Calculated properties

[DFT-r2SCAN] SrAu4Zn2Al [R-3m]: maximum ρλ over the transport axes = 26.3 ×10⁻¹⁶ Ω m²
[r2SCAN+rVV10] Na2CaCuBr5 [Cmc21]: calculated band gap = 2.52 eV
[DFT-r2SCAN] CaRh₄Ga₆ [P6̄m2, #187]: real part of the relative permittivity at 633 nm = -6.2, absorptive part ε2 of the complex permittivity for 633 nm light = 18
[DFT-r2SCAN] Hf2Mn3Co [R-3m]: incompressibility = 120 GPa
[r2SCAN+rVV10 shifted to the HSE06 gap] KPbBiCl6 [P-31c]: ordinary index no at 589 nm (E ⊥ c) = 1.97, refractive index along the c axis at 589 nm = 1.92
[DFT-r2SCAN] AgScSe2 [R3m]: average volume per atom = 23.8 Å³/atom
[DFT-HSE06] AgBi₂O₄ [P4/ncc, #130]: calculated band gap = 1.78 eV
[r2SCAN+rVV10] Rb₂HfSb₂O₆ [C2/m, #12]: density of states effective mass for electrons = 1.7 m0, conduction band effective density of states Nc at 300 K = 5.8e+19 cm⁻³, energy distance from the lowest conduction band to the next = 0.58 eV, hole effective mass = 1.3 m0, hole DOS mass mdh = 1.3 m0, NV (300 K) = 3.6e+19 cm⁻³
[DFT-r2SCAN] RbSr₂NpO₆ [P2₁/c, #14]: electric field gradient Vzz at Rb = -10.9 ×10²¹ V/m², asymmetry parameter η of the Rb EFG tensor = 0.25, Rb quadrupolar coupling constant CQ (absolute value) = 35.3 MHz, highest pure quadrupole resonance frequency of rubidium = 17.8 MHz, electric field gradient Vzz at Sr = -6.07 ×10²¹ V/m², asymmetry parameter η of the Sr EFG tensor = 0.96
[DFT-HSE06] Rb2VF6 [Immm]: calculated band gap = 3.32 eV
[r2SCAN+U shifted to the HSE06 gap] BaTi₈O₁₆ [P1̄, #2]: static index of refraction (electronic only) = 2.37, electronic part of the relative permittivity (εel) = 5.62, refractive index n (λ = 589 nm) = 1.88, birefringence in the long-wavelength limit = 0.416, birefringence (λ = 589 nm) = 0.357, direct absorption edge (α = 1 μm⁻¹) = 1.29 eV
[DFT-r2SCAN] TiTaW2 [F-43m]: lightness (L*) = 77, CIELAB red-green coordinate a* = -2, b* (CIELAB color) = 2, metric chroma C*ab = 3
[r2SCAN+rVV10] RbPtH₂Cl₈ [P1̄, #2]: effective electron mass at 6° to the a direction = 1.5 m0, effective mass of electrons (14° from the normal to the a–c plane) = 16 m0
[DFT-r2SCAN] LaNiIrGe₂ [I4̄m2, #119]: reflectance at 450 nm = 47 %, reflectance at 550 nm = 43 %, reflectance at 633 nm = 45 %, reflectance at 650 nm = 44 %
[r2SCAN+rVV10] Rb₂Li₂PaS₄ [C2/m, #12]: first-neighbor distance r(Li–S) = 2.42 angstrom, first-neighbor distance r(Pa–S) = 2.73 angstrom, first-neighbor distance r(Rb–S) = 3.38 angstrom
[DFT-r2SCAN] CmPdCuSi2 [I-4m2]: density of electronic states at εF = 0.33 per eV per atom